{"formula": "GaP (gallium phosphide)", "case": "Zn_Ga–N_P complex, q = -1, C3v", "xc": "r2SCAN", "average N–Ga bond length (3 bonds of the defect N, 64-site supercell, single k-point) [Å]": 2.017, "total spin moment m_spin [Bohr magnetons]": 0}
{"formula": "HfO2 (hafnium oxide)", "sg": "Pca2_1, #29", "case": "V_O–Ti_Hf complex, charge -1, spin 1/2, on the O site with 4 Hf at a mean 2.18 Å, about C1 symmetry, nucleus: O with 1 Ti at 2.09 Å and 3 Hf at 2.15 to 2.27 Å, 2.09 Å from the atom with the most spin", "xc": "HSE06", "remark": "the electron may be partly the host's own", "isotropic hyperfine parameter a for ¹⁷O [MHz]": 2.99, "axial component of the ¹⁷O hyperfine tensor, (A∥ − A_iso)/2 [MHz]": -1.59, "Voronoi spin population of the atom [electrons]": 0.011, "net p-electron spin within the atom's projector augmented-wave sphere [electrons]": -0.003}
{"formula": "the aqueous cleavage of the Ge-Ge bond of GeH2(GeH3)-GeH3 (a cluster model of germanium) by water", "case": "1 further explicit water, in pure water, direct path with no adduct", "xc": "ωB97M-V/SMD//B3LYP-D4", "remark": "this method missed its lab check", "Gibbs free energy of association of the separated reactants into the reactant complex at 25 °C [kJ/mol]": 19.4, "TS ΔG relative to infinitely separated reactants, Ge-O bond formation, Ge-Ge bond cleavage and H transfer, 25 °C [kJ/mol]": 191.4, "Gibbs energy ΔG of the post-reactive complex relative to the reactants at infinite separation (25 °C) [kJ/mol]": 36.5}
{"formula": "ordered Hf0.5Zr0.5O2", "sg": "Pc, #7", "case": "Zn_Hf, polar orthorhombic phase, Hf and Zr in alternate (001) planes, charge -1, spin 1/2, about C1 symmetry, nucleus: Zr with 7 O at 2.01 to 2.28 Å, 2.28 Å from the atom with the most spin", "xc": "HSE06", "remark": "this charge is never the stable one; the isotropic part lacks core polarization", "⁹¹Zr dipolar hyperfine term T (A∥ = a_iso + 2T) [MHz]": 0.20}
{"formula": "an extra Ti atom in organosilicate glass (SiCOH) with CH2 as a quarter of its bridges", "case": "charge 0, mean over cells' lowest sites", "xc": "r2SCAN", "remark": "not checked against measurements; the glass is a bond-switching model", "dissolution energy relative to bulk Ti [eV]": 2.03, "solution energy relative to an isolated Ti atom [eV]": -2.62}
{"formula": "the gas-phase dissociation Hf(NH2)2(NMe2)2⁺ → Hf(NH2)2(NMe2) + NMe2⁺ (rearranged)", "xc": "ωB97M-V//ωB97X-D3(BJ)", "remark": "not checked against measurements", "dissociation energy D_0 [eV]": 2.75}
{"formula": "glassy HfAl2O5", "case": "reaction Al-O + HCl → Al-Cl + H-O of one molecule with one Al-O bond, at one 1.99 Å bond of the attacked AlO5 unit, selected for low transition-state energy, the leaving O bound to 2 Al and 1 Hf at 86° and 130° from the bond", "xc": "PBE0-D3(BJ) on r2SCAN+rVV10 geometries", "remark": "a learned potential made the glass", "calculated HOMO–LUMO gap at Γ of the initial molecule-free cell [eV]": 6.43}
{"formula": "Er-doped polar orthorhombic HfO2 (Pca2₁) with Er on 6.25% of cation sites and charge-compensating vacancies on 1.56% of O sites", "case": "(111)-oriented film at -2% biaxial strain, single Hf30Er2O63 special quasirandom structure, lowest unconstrained polarization-switching path found for 32 formula units", "xc": "r2SCAN", "remark": "not checked against measurements", "switching barrier E_b [meV per formula unit]": 36.3}
{"formula": "antimony-doped Si3Ge (P-4m2) containing 3.8×10²⁰ cm⁻³ of substitutional Sb_Si (1.04% of that sublattice)", "case": "ordered alloy, neutral dopant supercell, mm2 site bonded to 2 Si and 2 Ge, cell not relaxed after doping (undoped r2SCAN lattice), no spin-orbit", "xc": "LAK on r2SCAN geometries", "remark": "not checked against measurements; another form is close in energy, and other methods may prefer it", "doping-induced valence band edge shift (aligned at the host cores) [eV]": -0.020, "unfolded spectral weight of the valence band maximum [%]": 100, "Sb character of the VBM [%]": 1.3, "energy shift of the bottom of the conduction band on doping, with the cores of the host atoms lined up [eV]": -0.038, "CBM spectral weight [%]": 100, "Sb-projected weight of the conduction-band edge [%]": 2.1}
{"formula": "TiSi2 (titanium silicide)", "sg": "Fddd, #70", "case": "free-standing (111) nanofilm (thickness 0.87 nm), cell setting a shortest and c longest, 14 layers thick, Si termination top and bottom with the cut 0.28 Å above the next Si layer, ordered adsorbed Cl at 4.4 nm⁻² on the top side only, 300 K, current flowing along [10-1]", "xc": "RPBE on rescaled r2SCAN geometries", "remark": "not checked against measurements", "ballistic conductance normalised to width [G₀/nm]": 4.22, "ballistic conductance normalised to cross-sectional area [×10¹⁵ S/m²]": 0.373, "per-area ballistic conductance ratio (G/A)/(G/A)_bulk": 0.648, "conductivity relative to bulk at the same constant relaxation time": 0.356}
{"formula": "clean α-Al2O3(0001)", "case": "C atom (bonded to 3 H and N) of intact adsorbed MeNH2, areal coverage of 0.73 per square nanometer", "xc": "PBEsol ΔSCF on r2SCAN+rVV10 geometries", "remark": "not checked against measurements", "core-level C 1s binding-energy shift (relative to C bonded to 3 H and N in gaseous MeNH2) [eV]": 0.37}
{"formula": "Mg-doped SiGe (F-43m, 6.25% of Si sites substituted, 1.5×10²¹ cm⁻³)", "case": "ordered alloy supercell, periodic charge-neutral doping, pristine r2SCAN lattice constants, SOC not included", "xc": "TASK on r2SCAN geometries", "remark": "not checked against measurements", "hole–dopant scattering potential (rms matrix element × cell volume) for states 0.80 Å⁻¹ apart and 0.36 eV from the band edge [eV Å³]": 210}
{"formula": "Cu", "sg": "Fm-3m, #225", "case": "cleavage fracture on a (111) plane decorated with S_Cu substitutional defects, S coverage 6.03 atoms nm⁻² or 1 per 3 primitive 1×1 cells, no net cell charge, cleavage through a 2.06 Å interlayer gap", "xc": "r2SCAN+rVV10 on r2SCAN geometries", "remark": "not checked against measurements", "change in rigid work of separation per S atom relative to the pure crystal [eV]": -1.47, "ideal cleavage strength (rigid separation, estimated at the opening where the r2SCAN stress peaks) [GPa]": 13.6, "estimated change in peak cohesive stress (σ_max − σ_max,pure)/σ_max,pure at the r2SCAN peak-traction opening [%]": -43.3}
{"formula": "O interstitial near the amorphous Al2O3/amorphous In3GaZn2O8 interface", "case": "d = 2.2 Å from interface 1 (a-Al2O3 side), Al_1In_1O_1 neighbour shell at q = +2, Al_2In_1 at q = -2", "xc": "TASK", "remark": "one site in one model; one charge is only metastable; the same calculation in HSE06 missed its lab check", "+2/+1 trap level above the valence band edge of amorphous In3GaZn2O8 [eV]": -1.44}
{"formula": "O vacancy with added H near the interface of amorphous Al2O3 on β-Ga2O3(-201)", "case": "interface 1, 6.0 Å deep in β-Ga2O3", "xc": "HSE06", "remark": "one site in one model; the passivant doesn't stay bonded at the defect; its depth differs with its charge; not checked against measurements", "passivation reaction energy (negative if exothermic) exchanging atoms with H2 molecules (Fermi level at mid-gap of β-Ga2O3) [eV]": -0.55}
{"formula": "amorphous Ta2O5 surface at a coverage of 4.7 OH per nm²", "case": "N atom (in C6H18N3Zr; bonded to 2 C and Zr; accepting an H bond from O; one of 3 alike) of the adsorbed product of the step O-H* + Zr(NMe2)4 → O-Zr(NMe2)3* + HNMe2, areal coverage of 0.79 per square nanometer", "xc": "HSE06 ΔSCF on r2SCAN+rVV10 geometries", "remark": "not checked against measurements; one small patch, and a learned potential made the glass; the surface is metastable, as it has a lower form; the product may have lower forms", "ΔE_b(N 1s) vs. gas-phase Zr[N(CH3)2]4 (N bonded to 2 C and Zr) [eV]": -0.26}